{"formula": "C-type Y2O3", "case": "substitutional germanium impurity at the yttrium site complexed with a substitutional nitrogen impurity at the oxygen site, charge -1, spin 1/2, on the Y site with 6 O at a mean 2.28 Å, about C1 symmetry, nucleus: N with 1 Ge at 1.82 Å and 3 Y at 2.30 to 2.41 Å, part of the defect, 1.82 Å from the atom with the most spin", "xc": "r²SCAN on HSE06 geometries", "remark": "this charge is never the stable one; in a test radical the isotropic part was over 25% off the all-electron value", "a_iso(¹⁴N) [MHz]": 27.6, "dipolar hyperfine coupling T of ¹⁴N (A∥ = A_iso + 2T) [MHz]": 8.51}
{"formula": "interstitial F in amorphous In-Ga-Zn oxide (In:Ga:Zn = 4:1:1)", "case": "charge -1, as a fluoride ion, with F bonded to In at 2.08 Å, In at 2.16 Å, In at 2.27 Å", "xc": "DFT-r2SCAN", "remark": "a learned potential made the glass", "highest defect-mode frequency in the harmonic, fixed-host approximation [cm⁻¹]": 496, "Bader charge q_Bader of that F [e]": -0.79}
{"formula": "amorphous In-Ga-Zn oxide (In:Ga:Zn = 2:1:3)", "case": "O atom (neighbours Ga at 1.89 Å (which has 5 O), In at 2.07 Å (5 O), In at 2.13 Å (6 O)), defect-free, quenched sample 4, 1 eV broadening, energy scale calibrated to ZnO's measured peak", "xc": "LAK with a full core hole on r²SCAN geometries", "remark": "such values missed their lab check; a learned potential made the glass", "leading-edge position of the O K-edge XAS at σ_abs = 0.25 Mb [eV]": 532.14, "E_centroid (O K-edge XAS, 528–548 eV) [eV]": 538.66, "position of the 1st of 2 absorption peaks at the O K edge [eV]": 534.2, "E_peak (O K-edge XAS, 2nd of 2 peaks) [eV]": 538.0}
{"formula": "pristine (111) facet of Ir", "case": "ordered monolayer of the amine C4H11N (R-NH2 → RNH2*, R = butyl), packing density 4.49 molecules/nm², 2 per supercell", "xc": "rev-vdW-DF2", "remark": "not checked against measurements", "work function Φ of the uncoated substrate [eV]": 5.79}
{"formula": "a shorted capacitor of wurtzite Al0.67Sc0.33N (0001) between Ti-ended TiN(111) electrodes", "case": "8 cation planes thick, ordered alloy with zigzag chains of the rarer cation, rock-salt TiN strained to fit the film, abrupt single-domain model, with 1/3 N removed and 1/3 O added for each outermost cation at its top interface, polarized toward the top interface", "xc": "RPBE on r²SCAN+rVV10 geometries", "remark": "not checked against measurements; the electrode is strained by up to 5.6%; includes any change in the interface's reconstruction", "energy change from the stoichiometric interface, relative to N2 and O2 at 0 K, uncorrected [eV per N replaced]": -3.06}
{"formula": "β-Si3N4 (0001) surface holding 6.0 F atoms and 6.0 NH species per nm²", "case": "C atom (bonded to 3 H and Al; one of 2 alike) of intact adsorbed AlMe2(OiPr), 0.67 nm⁻² coverage", "xc": "r²SCAN+rVV10", "remark": "at best metastable, as a reacted form is lower", "length of the shortest carbon–hydrogen bond [Å]": 1.09, "d_max(C–H) [Å]": 1.10, "C–Al bond length [Å]": 1.95, "height h above the top non-H atom of the adsorbate-free slab [Å]": 2.6}
{"formula": "P on Ge's site with added H near the interface of GeO2 on Ge(001)", "case": "3.6 Å into the Ge from interface 1", "xc": "DFT-HSE06", "remark": "one site in one model", "net spin moment, q = +2 [μB]": 0.00}
{"formula": "aqueous [V(C2H4O2)(OH)(H2O)4]²⁺", "case": "octahedral, triplet, ligand bound by 1 carboxyl O, protonated at carboxyl O; ligand, in any protonation state: acetate", "xc": "B3LYP-D4/C-PCM with no outer waters", "distance from the V center to the coordinated carboxyl oxygen [Å]": 2.038, "V–OH distance [Å]": 1.859, "shortest V–O_w bond distance [Å]": 2.064, "length of the longest vanadium–water bond [Å]": 2.084}